First-principles data

1. a-Sc0.7Al0.3O1.5 gate dielectric on Si: r2SCAN with hybrid band edges (remark: a learned potential made the glass; this method failed its lab check) conduction band offset (Sc0.7Al0.3O1.5 relative to Si) 1.591 eV, valence band offset (hole barrier) 3.589 eV
2. ZnSe(110) on Ge(110): r2SCAN+rVV10 (remark: this method missed its lab check) ΔEc (ZnSe relative to Ge) 0.05 eV [measured: the interface of Ge with ZnSe: conduction band offset 0.51 eV (in size, average value, amorphous and crystalline Ge, photoemission)]
3. AlB2-type YSi2(10-10)/Lu2Si2O7(110): r2SCAN+rVV10 shortest film–substrate distance 2.28 Å, interface dipole Δ 0.53 eV
4. In0.6875Al0.0625Ga0.25P–In0.375Al0.125Ga0.5As0.9375Sb0.0625 heterointerface grown on GaAs(110): HSE06 + SOC ΔEc (In0.375Al0.125Ga0.5As0.9375Sb0.0625 relative to In0.6875Al0.0625Ga0.25P) -0.213 eV, ΔEv (In0.6875Al0.0625Ga0.25P relative to In0.375Al0.125Ga0.5As0.9375Sb0.0625) -0.637 eV, calculated Eg(In0.6875Al0.0625Ga0.25P) 1.797 eV, calculated Eg(In0.375Al0.125Ga0.5As0.9375Sb0.0625) 0.946 eV
5. InSb/CdTe on InSb(110): HSE06 + SOC (remark: this method failed a lab check: barrier for electrons) ΔEc (CdTe relative to InSb) 0.482 eV
6. Si(110)–C49-TiSi2 interface, with Ba segregated at the interface: r2SCAN with HSE06 band edges (remark: this method failed its lab check) Schottky barrier height for electrons 0.53 eV, Schottky barrier height for holes 0.59 eV
7. Si(110)–GdSi interface, with Cl segregated at the interface: r2SCAN with HSE06 band edges (remark: this method failed its lab check; 4f levels left out) Schottky barrier height for electrons 0.42 eV, Schottky barrier height for holes 0.70 eV
8. Ni3N(0001) contact to cubic CdS(111)A: r2SCAN+rVV10 with HSE06 band edges (remark: this method failed a lab check: a barrier's change between two metals on one substrate) Schottky barrier height for electrons 1.02 eV, Schottky barrier height for holes 1.09 eV
9. VSe2/1L-GaSe junction: r2SCAN+rVV10 work of separation without relaxation 0.247 J m⁻², interface distance d 3.522 Å, WF of the contact 5.224 eV, vacuum level with the sheet relative to that without it -0.159 eV
10. V2AlC(0001) contact to Ga2AsP(100) [zincblende (110)]: r2SCAN+rVV10 with HSE06 band edges (remark: this method failed a lab check: a barrier's change between two metals on one substrate) Schottky barrier height for electrons 0.84 eV, Schottky barrier height for holes 0.92 eV
11. amorphous Hf0.7Ti0.3O2 on GaN: dielectric-dependent PBE0 (remark: a learned potential made the glass) calculated Eg (insulator) 5.291 eV
12. a-B0.6Ta0.4O1.9 gate dielectric on 4H-SiC: r2SCAN with hybrid band edges (remark: a learned potential made the glass) valence band offset (hole barrier) 2.686 eV
13. CuGaTe2(110) on CuAlTe2(110), lattice match 3: r2SCAN+rVV10 with HSE06 band edges (remark: this method missed its lab check) ΔEv (CuGaTe2 relative to CuAlTe2) 0.31 eV, ΔEc (CuGaTe2 relative to CuAlTe2) -0.60 eV
14. B_Ge at the GaAs/Ge(001) heterointerface, at a coverage of 0.78 × 10¹⁴ atoms cm⁻²: r2SCAN segregation energy relative to bulk germanium -0.08 eV
15. C2/m Ga4GeO8(20-1) on P63/mmc WSe2(0001): r2SCAN+rVV10 with HSE06 band edges ΔEv (Ga4GeO8 relative to WSe2) -4.45 eV, ΔEc (Ga4GeO8 relative to WSe2) -1.62 eV
16. amorphous Si0.7Ta0.3O1.84N0.2 on 4H-SiC: r2SCAN with hybrid band edges (remark: a learned potential made the glass; this method failed a lab check: barrier for electrons) conduction band offset (Si0.7Ta0.3O1.84N0.2 relative to 4H-SiC) 1.713 eV